Task: estimate the HSEsol result for rocksalt CZr (-2% uniaxial strain along [111]) (remark: without LO-TO splitting).
Answer: highest zone-center phonon frequency 444 cm⁻¹
Experiment gives unstrained CZr (Fm-3m) a zone-centre TO phonon of 13 THz (zone-centre optical mode, TO and LO not distinguished).

Q: What does r2SCAN+D3(BJ) give for orthorhombic Au₃F₂S [#71] (+0.8% uniaxial strain along [100]) (remark: without LO-TO splitting)?
A: The highest zone-center phonon frequency is 347 cm⁻¹.

Task: estimate the DFT-PBEsol result for cubic Ge₆O₈Si [#216] (remark: without LO-TO splitting).
Answer: highest zone-center phonon frequency 856 cm⁻¹

Task: estimate the PET-OMat-S (machine-learned potential) result for trigonal Cd₃MgSe₆Zn₂ [#156] (+2.4% biaxial strain in the (11-20) plane) (remark: without LO-TO splitting).
Answer: highest zone-center phonon frequency 282 cm⁻¹